First-principles data

Crystal & Space group & Case & Method & Remark & Electron effective mass [mₑ] \\
\hline
AgGaP₂Se₆ & C2, #5 & - & mTASK & - & 0.38 \\
CsICl6 & R-3m & - & WC & doubtful & 0.98 \\
B₅PAs₂Sb₂ & Imm2, #44 & - & DFT-PBEsol & doubtful: the gap is so narrow that the bands may be inverted & 0.34 \\
InGa₂Te₂Se & Cm, #8 & - & r2SCAN+D3(BJ) & - & 0.22 \\
In5GaTeSe5 & Cm & sheet, 1 layer & DFT (LDA) & - & 0.16 \\
γ-PdCl2 & P21/c & - & rVV10 & - & 0.63 \\
Ca₂SnS₂O₂ & Pbam, #55 & - & GAM & - & 0.38 \\
ZnCdTaN₃ & C2/m, #12 & - & vdW-DF-C09 & - & 0.59 \\
AtBr2Cl & Cmc21 & - & SCAN+rVV10 & - & 0.77 \\
W₃SeS₄Te & Cm, #8 & - & rev-vdW-DF2 & - & 0.55 \\
NaLi₃O₄ & Cm, #8 & - & DFT-r2SCAN & - & 1.17 \\
Cs₂Cu₂Cd₂Se₃S & Cm, #8 & - & DFT-PBEsol & - & 0.28 \\